aluminum nitride(110) (space group #136), slab thickness = 9.4 Å by r2SCAN → E_vac − E_CBM 3.11 eV; vs observed: AlN (wurtzite, P63mc): electron affinity = 1.9 eV (298 K)